Calculated properties

PBE0-D3(BJ)//ωB97X-D3(BJ) run on gaseous Hf(SiH3)(NMe2)3, name: tris(dimethylamido)(silyl)hafnium (remark: not checked against measurements; the ion is at best metastable; a dipole-bound anion wouldn't show in this basis) finished: adiabatic electron affinity E_ea = -0.18 eV
ωB97M-V//ωB97X-D3(BJ) run on gaseous Hf(OMe)4(NCMe), name: (acetonitrile)tetramethoxohafnium (remark: not checked against measurements; the ion may have a lower form) finished: adiabatic electron affinity E_ea = 0.26 eV
ωB97M-V//ωB97X-D3(BJ) run on gaseous Fe(CO)3(NCMe), name: (acetonitrile)tricarbonyliron (remark: not checked against measurements; the ion may have a lower form) finished: adiabatic electron affinity including structural rearrangement of the anion = 1.45 eV
CCSD(T)//ωB97X-D3(BJ) run on gaseous GeH3(OtBu), name: (tert-butoxy)germane (remark: not checked against measurements; the ion is at best metastable) finished: adiabatic electron affinity E_ea = -0.73 eV, vertical detachment energy (VDE) of the anion = 1.12 eV
CCSD(T)//ωB97X-D3(BJ) run on gaseous AcOnBu, name: butyl acetate (remark: not checked against measurements; the ion is at best metastable) finished: AEA (anion consists of loosely bound fragments) = -0.19 eV, VDE (anion optimizes to a loose complex of fragments) = 4.02 eV
ωB97M-V//ωB97X-D3(BJ) run on gaseous La(NEtMe)(OH), name: (ethylmethylamido)(hydroxo)lanthanum (remark: not checked against measurements) finished: adiabatic electron affinity E_ea = 0.62 eV
ωB97M-V//ωB97X-D3(BJ) run on gaseous VH(OEt)2, name: diethoxohydridovanadium (remark: not checked against measurements) finished: adiabatic electron affinity E_ea = 0.79 eV
CCSD(T)//ωB97X-D3(BJ) run on gaseous NiCl2(NCMe), name: (acetonitrile)dichloronickel (remark: not checked against measurements; the ion may have a lower form) finished: AEA (anion consists of loosely bound fragments) = 2.56 eV
CCSD(T)//ωB97X-D3(BJ) run on gaseous ZrH(NHMe)3, name: hydridotris(methylamido)zirconium (remark: not checked against measurements; the ion is at best metastable) finished: adiabatic electron affinity E_ea = -0.29 eV, vertical detachment energy (VDE) of the anion = 0.21 eV
PBE0-D3(BJ)//ωB97X-D3(BJ) run on gaseous Ru(CO)3(NCMe), name: (acetonitrile)tricarbonylruthenium (remark: not checked against measurements; the ion may have a lower form) finished: adiabatic electron affinity including structural rearrangement of the anion = 1.14 eV
ωB97M-V//ωB97X-D3(BJ) run on gaseous MoO2, name: molybdenum dioxide finished: adiabatic electron affinity E_ea = 2.09 eV
ωB97M-V//ωB97X-D3(BJ) run on gaseous BPhCl, name: chloro(phenyl)boron (remark: not checked against measurements; a ground state's spin is unsure) finished: adiabatic electron affinity E_ea = 0.87 eV
ωB97M-V//ωB97X-D3(BJ) run on gaseous Hf(OMe)3(PMe3), name: trimethoxo(trimethylphosphine)hafnium (remark: not checked against measurements) finished: AEA (anion consists of loosely bound fragments) = 0.11 eV
ωB97M-V//ωB97X-D3(BJ) run on gaseous YCl2(py), name: dichloro(pyridine)yttrium (remark: not checked against measurements) finished: adiabatic electron affinity E_ea = 1.99 eV
PBE0-D3(BJ)//ωB97X-D3(BJ) run on gaseous SbMe2(OiPr), name: isopropoxodimethylantimony (remark: not checked against measurements; the ion is at best metastable) finished: adiabatic electron affinity E_ea = -0.15 eV, vertical detachment energy (VDE) of the anion = 0.48 eV
B2GP-PLYP-D3(BJ)//ωB97X-D3(BJ) run on gaseous Zr(O)H2, name: dihydridooxozirconium (remark: this method's mean absolute error is over its lab check's limit) finished: adiabatic electron affinity E_ea = 1.32 eV
PBE0-D3(BJ)//ωB97X-D3(BJ) run on gaseous OsO, name: osmium monoxide (remark: not checked against measurements; a ground state's spin is unsure; lacks the spin-orbit correction; this method's vertical and adiabatic electronic energies are in an impossible order, so at least one is poor) finished: adiabatic electron affinity E_ea = 2.04 eV
r²SCAN-D4//ωB97X-D3(BJ) run on gaseous W(NH2), name: amidotungsten (remark: not checked against measurements; a ground state's spin is unsure; this method's vertical and adiabatic electronic energies are in an impossible order, so at least one is poor) finished: adiabatic electron affinity E_ea = 0.69 eV
PBE0-D3(BJ)//ωB97X-D3(BJ) run on gaseous MgCp(tBu), name: (tert-butyl)(cyclopentadienyl)magnesium (remark: not checked against measurements; the ion is at best metastable) finished: adiabatic electron affinity E_ea = 0.11 eV, vertical detachment energy (VDE) of the anion = 0.58 eV
PBE0-D3(BJ)//ωB97X-D3(BJ) run on gaseous Cu(acac)(thf), name: (acetylacetonato)(tetrahydrofuran)copper (remark: not checked against measurements; the ion is at best metastable; a dipole-bound anion wouldn't show in this basis) finished: AEA (anion consists of loosely bound fragments) = -0.11 eV
PBE0-D3(BJ)//ωB97X-D3(BJ) run on gaseous WCp2, name: bis(cyclopentadienyl)tungsten finished: adiabatic electron affinity E_ea = 0.32 eV
CCSD(T)//ωB97X-D3(BJ) run on gaseous Si(nBu)F3, name: butyltrifluorosilane (remark: the ion is at best metastable; a dipole-bound anion wouldn't show in this basis) finished: adiabatic electron affinity E_ea = -1.02 eV